{"compound": "O at the (21-31) twin boundary in hcp Ru", "system": "1.07 solute atoms per nm²", "method": "PBEsol", "remark": "the same calculation in r2SCAN missed its lab check", "segregation energy at the most stable site, relative to the most stable site in bulk Ru (negative = bound) [eV]": -2.21}
{"compound": "MoSi2", "space_group": "I4/mmm", "system": "Na on Mo's site, rich limits set by the pure elements or spontaneous vacancies, ignoring other compounds", "method": "r2SCAN", "remark": "not checked against measurements; may not be converged with the cell's size", "dissolution energy of Na from bulk Na (Mo-rich) [eV]": 4.95, "dissolution energy of Na from bulk Na (Si-rich) [eV]": 3.54}
{"compound": "YAl3N4", "space_group": "Cm, No. 8", "system": "point defect Ga_{Al}, an ordered alloy, on the 2a site with 4 N neighbours at a mean 1.96 Å, with the pure elements as reservoirs", "method": "r²SCAN with HSE06 band edges", "remark": "a lower state may be missing; not checked against measurements", "midgap formation energy [eV]": 1.75, "most stable charge state with the Fermi level at midgap [e]": 0.00}
{"compound": "P4mm BaTiO3(001) ferroelectric capacitor with SrO-terminated SrRuO3(001) top and bottom electrodes in short circuit", "system": "17 cation planes thick, ending in TiO2, cubic perovskite SrRuO3 strained to fit the film, abrupt single-domain model, planes counted from the interface that the polarization points away from", "method": "r²SCAN+rVV10", "remark": "not checked against measurements", "average cation Bader charge in cation layer 7 [e]": 2.30, "average cation Bader charge in cation layer 8 [e]": 1.56, "average cation Bader charge in cation layer 9 [e]": 2.30, "average cation Bader charge in cation layer 10 [e]": 1.56, "average cation Bader charge in cation layer 11 [e]": 2.30, "average cation Bader charge in cation layer 12 [e]": 1.56}